## a-InGaZnO<sub>4</sub> model prepared by cooling at 3 K/ps, O vacancy (charge +1; the missing O was bonded to 1 In, 1 Ga and 1 Zn; nearest metals Ga at 1.9 Å, In at 2.1 Å, Zn at 2.2 Å, Ga at 3.6 Å and Ga at 3.7 Å)
LAK on r2SCAN geometries results
remark: not checked against measurements; a learned potential made the glass; this form is never the stable one in HSE06
standard deviation of the whole ESR pattern from In, Ga and H hyperfine splittings: 103.9 mT
standard deviation of the whole ESR pattern from In, Ga and H hyperfine splittings (without the nucleus that adds most): 23.5 mT
participation ratio of the spin (as a share of a cell of about 170 atoms): 0.034